Computed values

crystal  space group  method  bulk modulus B [GPa]
palladium phosphide (PdP2)  C2/c  r²SCAN  121
Ti2Fe3Si  P63/mmc  r²SCAN  162